First-principles data

SG4 run on tetragonal Rh2CuSi (#123) finished: D(E) averaged from about 0.4 eV below to about 0.4 eV above EF = 0.493 states/eV per atom
r²SCAN run on monoclinic ordered Hf0.25Zr0.25Ti0.5Si2 (#6), Ag_Ti (site 1 of 2), 1 in 4 finished: D(E) averaged from about 0.4 eV below to about 0.4 eV above EF = 0.253 states/eV per atom
HSE12 run on cubic Zr3Zn3N (#227), Al_Zn (12-fold site), 1 in 12 finished: D(E) averaged from about 0.4 eV below to about 0.4 eV above EF = 0.445 states/eV per atom
rev-vdW-DF2 run on La4Bi2AsN2 (C2/m) finished: D(E) averaged from about 0.4 eV below to about 0.4 eV above EF = 0.346 states/eV per atom
r²SCAN run on triclinic Ge2SnSi2C3 (#1) finished: D(E) averaged from about 0.4 eV below to about 0.4 eV above EF = 0.081 states/eV per atom, excess enthalpy over a mechanical mixture of Pm Ge2Si3C3 and Pm Ge2Sn3C3 = 32.15 meV/atom
mTASK run on Ta2Mo2S3Se5 (Cm) finished: D(E) averaged from about 0.4 eV below to about 0.4 eV above EF = 0.289 states/eV per atom
LDA run on tetragonal Sr2PtCu3As4 (#115), Pb_As (site 2 of 3), 25% Pb finished: D(E) averaged from about 0.4 eV below to about 0.4 eV above EF = 0.351 states/eV per atom
r²SCAN run on Ti3AlC (R-3m), Pb substituting for Ti, 1 in 21 finished: D(E) averaged from about 0.4 eV below to about 0.4 eV above EF = 0.709 states/eV per atom
r²SCAN run on δ-Al3Ni2, As_Ni, 1 in 18 finished: D(E) averaged from about 0.4 eV below to about 0.4 eV above EF = 0.226 states/eV per atom
GGA-PBEsol run on rhombohedral Ti3TaC2N2 (#166), neutral Va_Ta, 32-atom cell finished: D(E) averaged from about 0.4 eV below to about 0.4 eV above EF = 0.313 states/eV per atom
r2SCAN+D3(BJ) run on trigonal ordered HfSe1.75Te0.25 (#156), Cl_Se (site 4 of 7), 1 in 21 finished: D(E) averaged from about 0.4 eV below to about 0.4 eV above EF = 0.238 states/eV per atom
r2SCAN+D3(BJ)-ATM run on ThSi2-type yttrium disilicide finished: D(E) averaged from about 0.4 eV below to about 0.4 eV above EF = 0.421 states/eV per atom
GGA-PBEsol run on rhombohedral Y8C3N (#166) finished: D(E) averaged from about 0.4 eV below to about 0.4 eV above EF = 0.813 states/eV per atom
LDA run on hexagonal Co3Si (#194) finished: D(E) averaged from about 0.4 eV below to about 0.4 eV above EF = 1.377 states/eV per atom
SCAN+rVV10 run on trigonal Sn5Te7 (#164), In_Sn (site 2 of 3), 1 in 15 finished: D(E) averaged from about 0.4 eV below to about 0.4 eV above EF = 0.464 states/eV per atom
r²SCAN run on orthorhombic CaSr3Pd (#42) finished: D(E) averaged from about 0.4 eV below to about 0.4 eV above EF = 0.681 states/eV per atom